First-principles data

| formula | case | functional | remark | result |
|---|---|---|---|---|
| the reaction Ni(dmap)2* → Ni(CH3N(CH3)CH2C(CH3)O)(dmap)* + H* on Al/Ni-terminated NiAl(110) precovered with 4.9 C2H5 per nm² | 1.64 nm² cell, dmap: 1-dimethylamino-2-propoxide | harmonic transition-state theory on optB88-vdW//rev-vdW-DF2 | the same calculation in rev-vdW-DF2 missed its lab check on clean surfaces' barriers; the barrier may be too high, as the path starts above the reactants' lowest state; may be too fast, as any rise to the separated fragments isn't counted | log10 of the forward rate coefficient in s⁻¹ at 200 °C 1.7; log10 of the forward rate coefficient in s⁻¹ at 300 °C 3.6; log10 of the forward rate coefficient in s⁻¹ at 400 °C 5.0; log10(sr) at 300 °C, with sr the reactive sticking coefficient without blocking by the layer -5.1 |
| reaction Ru(Me-amd)2(CO)2* → Ru(CH3NC(CH3)NCH2)(Me-amd)(CO)2* + H* on Ru(10-15) precovered with 5.9 CH3 per nm² | 1.69 nm² cell, Me-amd: N,N'-dimethylacetamidinate | harmonic transition-state theory on RPBE//rev-vdW-DF2 | the layer rearranges into a higher form than its reference, and a lower one may exist; the search may have missed a lower arrangement of the layer; may be too fast, as any rise to the separated fragments isn't counted; the reactant is unbound in this method, so this means little | log10 of the forward rate coefficient in s⁻¹ at 200 °C 4.6; log10 of the forward rate coefficient in s⁻¹ at 300 °C 6.2; log10 of the forward rate coefficient in s⁻¹ at 400 °C 7.3 |
| reaction Ru(acac)2(CO)2* → Ru(CH3C(O)CC(CH3)O)(acac)(CO)2* + H* on Al-terminated RuAl(100) precovered with 11.2 H per nm² | 1.61 nm² cell, acac: acetylacetonate | harmonic transition-state theory on optB88-vdW//rev-vdW-DF2 | the same calculation in rev-vdW-DF2 missed its lab check on clean surfaces' barriers; the barrier may be far too high, as the path may not begin at the reactant's lowest pose; may be too fast, as any rise to the separated fragments isn't counted | log10 of the forward rate coefficient in s⁻¹ at 200 °C -8.4; log10 of the forward rate coefficient in s⁻¹ at 300 °C -4.6; log10 of the forward rate coefficient in s⁻¹ at 400 °C -1.9 |
| reaction Hf(MeCp)2* → Hf(MeCp)* + (MeCp)* on Si-terminated HfSi(210) (axes b < c < a) | - | harmonic transition-state theory on optB88-vdW//rev-vdW-DF2 | the same calculation in rev-vdW-DF2 missed its lab check on barriers | log10 of the forward rate coefficient in s⁻¹ at 200 °C 5.4; log10 of the forward rate coefficient in s⁻¹ at 300 °C 6.8; log10 of the forward rate coefficient in s⁻¹ at 400 °C 7.8; 300 °C reverse rate constant per site at unit coverages, log10(k/s⁻¹) 4.2 |
| Ir(acac)(CO)₂* → Ir(CH₃C(O)CC(CH₃)O)(CO)₂* + H* on Ir(111) with a NH precoverage of 5.6 per nm² | 1.61 nm² cell, acac: acetylacetonate | harmonic transition-state theory on RPBE//rev-vdW-DF2 | the layer has a lower arrangement that the search missed; the barrier may be far too high, as the path may not begin at the reactant's lowest pose; the layer rearranges into a higher form than its reference, and a lower one may exist; the search may have missed a lower arrangement of the layer; may be too fast, as any rise to the separated fragments isn't counted | log10 of the forward rate coefficient in s⁻¹ at 200 °C -5.8; log10 of the forward rate coefficient in s⁻¹ at 300 °C -2.6; log10 of the forward rate coefficient in s⁻¹ at 400 °C -0.3; log10(sr) at 300 °C, with sr the reactive sticking coefficient without blocking by the layer -21.6 |
| reaction Co(EtCp)2* → Co(EtCp)* + (EtCp)* on Si-terminated CoSi2(111) precovered with 4.7 I per nm² | lateral cell area: 1.49 nm² | harmonic transition-state theory on optB88-vdW//rev-vdW-DF2 | the same calculation in rev-vdW-DF2 missed its lab check on clean surfaces' barriers; includes a transfer of charge that depends on the cell, and is probably overstated; DFT didn't follow the whole path; may be too fast, as any rise to the separated fragments isn't counted | log10 of the forward rate coefficient in s⁻¹ at 200 °C -11.2; log10 of the forward rate coefficient in s⁻¹ at 300 °C -6.9; log10 of the forward rate coefficient in s⁻¹ at 400 °C -3.8 |
| the reaction AlI3* → AlI2* + I* on Al-terminated Al3Ti(110) precovered with 17.9 Ti per nm² | 1.4 nm² cell | harmonic transition-state theory on optB88-vdW//rev-vdW-DF2 | the same calculation in rev-vdW-DF2 missed its lab check on clean surfaces' barriers; the surface itself rearranges; the program warned about an electronic state; an adsorbate has partly split; it may split as it lands; the saddle is mainly another motion than the bond's breaking; may be too fast, as any rise to the separated fragments isn't counted; further bonds break past the saddle | log10 of the forward rate coefficient in s⁻¹ at 200 °C 12.2; log10 of the forward rate coefficient in s⁻¹ at 300 °C 12.2; log10 of the forward rate coefficient in s⁻¹ at 400 °C 12.3 |
| CH₂CH* dissociating to CH₂* + CH* on Mo/Si-terminated tetragonal MoSi₂ (110) | - | harmonic transition-state theory on optB88-vdW//rev-vdW-DF2 | the same calculation in rev-vdW-DF2 missed its lab check on barriers | log10 of the forward rate coefficient in s⁻¹ at 200 °C 3.7; log10 of the forward rate coefficient in s⁻¹ at 300 °C 5.3; log10 of the forward rate coefficient in s⁻¹ at 400 °C 6.4; 300 °C reverse rate constant per site at unit coverages, log10(k/s⁻¹) -1.0 |
| TiSi₂(131) surface step CH₃CH(ad) → CH₃C(ad) + H(ad) (Strukturbericht C54, Si/Ti-terminated, cell edges a < b < c) | - | harmonic transition-state theory on r2SCAN+rVV10//rev-vdW-DF2 | the same calculation in rev-vdW-DF2 missed its lab check on barriers | log10 of the forward rate coefficient in s⁻¹ at 200 °C 4.9; log10 of the forward rate coefficient in s⁻¹ at 300 °C 6.4; log10 of the forward rate coefficient in s⁻¹ at 400 °C 7.4; 300 °C reverse rate constant per site at unit coverages, log10(k/s⁻¹) 8.5 |
| loss of CH₃ from adsorbed Al(acac)(CH₃), giving Al(acac)* and CH₃*, on Rh(100) | acac: acetylacetonate | harmonic transition-state theory on optB88-vdW//rev-vdW-DF2 | the same calculation in rev-vdW-DF2 missed its lab check on barriers | log10 of the forward rate coefficient in s⁻¹ at 200 °C 3.8; log10 of the forward rate coefficient in s⁻¹ at 300 °C 5.3; log10 of the forward rate coefficient in s⁻¹ at 400 °C 6.3; 300 °C reverse rate constant per site at unit coverages, log10(k/s⁻¹) 8.7 |
| SiH₃Cl(ads) → SiH₃(ads) + Cl(ads) on acac-precovered (2.6 nm⁻²) Co/Si-terminated CoSi(100) | 1.56 nm² cell, acac: acetylacetonate | harmonic transition-state theory on r2SCAN+rVV10//rev-vdW-DF2 | the same calculation in rev-vdW-DF2 missed its lab check on clean surfaces' barriers; the barrier may be too high, as the path starts above the reactants' lowest state; the slab's lower magnetic state isn't used | log10 of the forward rate coefficient in s⁻¹ at 200 °C 5.2; log10 of the forward rate coefficient in s⁻¹ at 300 °C 6.5; log10 of the forward rate coefficient in s⁻¹ at 400 °C 7.4; 300 °C reverse rate constant per site at unit coverages, log10(k/s⁻¹) 6.2; log10(sr) at 300 °C, with sr the reactive sticking coefficient without blocking by the layer -4.3 |
| the reaction Si2H6* + F* → SiH3SiH2* + HF* on Si-terminated PtSi(011) (axes b < a < c) precovered with 5.1 F per nm² | 1.58 nm² cell | harmonic transition-state theory on RPBE//rev-vdW-DF2 | it may split as it lands; the surface itself rearranges; only an estimate, as no saddle converged | 200 °C forward rate constant per site at unit coverages, log10(k/s⁻¹) -10.7; 300 °C forward rate constant per site at unit coverages, log10(k/s⁻¹) -6.8; 400 °C forward rate constant per site at unit coverages, log10(k/s⁻¹) -4.1 |